Calculated properties

compound & space group & case & theory & remark & result \\
\hline
LaFe3(BO3)4 & R32 & temperature: 600 & Boltzmann equation in the hybrid HSE06 & without scattering by spins & orientationally averaged κ$_{ph}$ at T = 600 K from the BTE with HSE06 force constants 2.29 W/m·K; lattice contribution to the thermal conductivity at 600 K, minimized over direction (Boltzmann equation, HSE06 hybrid functional) 2.07 W/m·K; highest-to-lowest directional ratio of lattice thermal conductivity κ$_{l}$ at 600 K obtained by solving the BTE with HSE06 1.16 \\
B1 SrO & - & temperature: 600 & Boltzmann equation in the hybrid HSE06 & - & orientationally averaged κ$_{ph}$ at T = 600 K from the BTE with HSE06 force constants 5.21 W/m·K; lattice contribution to the thermal conductivity at 600 K, minimized over direction (Boltzmann equation, HSE06 hybrid functional) 5.21 W/m·K; highest-to-lowest directional ratio of lattice thermal conductivity κ$_{l}$ at 600 K obtained by solving the BTE with HSE06 1.00; mode-averaged relative phonon linewidth ⟨Γ/ω⟩ (HSE06 + BTE, 600 K) 7.17 %; relative weight of the Wigner coherence term in κ$_{lat}$ at 600 K (BTE with the HSE06 hybrid functional) 3.58 % \\
tetragonal Al$_{2}$Ca$_{3}$O$_{6}$ & I4/mmm & temperature: 600 & Boltzmann equation in the hybrid HSE06 & - & orientationally averaged κ$_{ph}$ at T = 600 K from the BTE with HSE06 force constants 3.91 W/m·K; lattice contribution to the thermal conductivity at 600 K, minimized over direction (Boltzmann equation, HSE06 hybrid functional) 2.54 W/m·K; highest-to-lowest directional ratio of lattice thermal conductivity κ$_{l}$ at 600 K obtained by solving the BTE with HSE06 1.81; mode-averaged relative phonon linewidth ⟨Γ/ω⟩ (HSE06 + BTE, 600 K) 7.30 %; relative weight of the Wigner coherence term in κ$_{lat}$ at 600 K (BTE with the HSE06 hybrid functional) 28.00 % \\
tetragonal MoAl$_{2}$O$_{6}$ & P4$_{2}$/mnm & temperature: 600 & Boltzmann equation in the hybrid HSE06 & - & orientationally averaged κ$_{ph}$ at T = 600 K from the BTE with HSE06 force constants 4.86 W/m·K; lattice contribution to the thermal conductivity at 600 K, minimized over direction (Boltzmann equation, HSE06 hybrid functional) 4.47 W/m·K; highest-to-lowest directional ratio of lattice thermal conductivity κ$_{l}$ at 600 K obtained by solving the BTE with HSE06 1.13; mode-averaged relative phonon linewidth ⟨Γ/ω⟩ (HSE06 + BTE, 600 K) 6.14 %; relative weight of the Wigner coherence term in κ$_{lat}$ at 600 K (BTE with the HSE06 hybrid functional) 25.50 % \\